Computed values

zinc-blende gallium monoarsenide (110), slab thickness = 4.0 Å by HSE03 → ionization energy 5.5 eV [expt.: ionisation energy = 5.5 eV (zinc blende, single crystal, (110) face, cleaved in UHV)]
In2SeS (P-3m1), sheet, 1 layer by r2SCAN+D4 (remark: doubtful) → ionization energy 6.5 eV
rock-salt calcia (110), slab thickness = 13.3 Å by PBE+D4 → ionization energy 3.6 eV
InGaAlAs3 (Imm2), (010) surface, 8.2 Å film by DFT-LDA → ionization energy 5.1 eV
hafnium zirconate (010) (Cmmm, orthorhombic), slab thickness = 10.4 Å by WC → ionization energy 6.8 eV
c-elemental silicon (111), H-terminated 12.6 Å slab by HSEsol → ionization energy 5.2 eV
HfSiC2 (11-20) (R3m, rhombohedral), slab thickness = 6.6 Å by HSE06@PBE → ionization energy 4.2 eV
ZrSi3O8 (100) (Cmmm, orthorhombic), slab thickness = 9.1 Å by DFT (PBE) → ionization energy 6.8 eV